DFT results

r2SCAN gives O at an interstitial site (O<sub>i</sub>) in divanadium nitride (V<sub>2</sub>N) (P-31m, #162) (under 1 bar of O2, if no compound forms) (remark: not checked against measurements; beyond the dilute limit, so only a formal value) a log₁₀ c<sub>eq</sub> (dissolved O atoms per host atom, T = 100 °C) of 26.4, a log₁₀ c<sub>eq</sub> (dissolved O atoms per host atom, T = 400 °C) of 12.4 and a log₁₀ c<sub>eq</sub> (dissolved O atoms per host atom, T = 800 °C) of 6.0.